## rutile titanium dioxide (space group P4_2/mnm), Mg_Ti–Va_O center, charge -1, spin 1/2, about C1 symmetry, nucleus: Ti with 6 O at 1.92 to 2.00 Å, 3.58 Å from the atom with the most spin, mean of 2 alike
DD-PBE0 on HSE06 geometries results
remark: hardly checked against measurements for such a metal; the orbital term is left out, and may be large
A_dip(⁴⁷Ti) (A∥ = A_iso + 2A_dip): -0.42 MHz

## HfZrO4 (HZO) (space group Pc), Al_Hf–Ti_Hf center, polar orthorhombic phase, Hf and Zr in alternate (001) planes, charge -2, spin 1/2, about C1 symmetry, nucleus: Ti with 6 O at 1.98 to 2.19 Å, part of the defect and with the most spin
r2SCAN on HSE06 geometries results
remark: transition-metal guests' couplings missed their lab check; the orbital term is left out, and may be large; in a test radical the isotropic part was over 25% off the all-electron value
A_dip(⁴⁷Ti) (A∥ = A_iso + 2A_dip): 14.6 MHz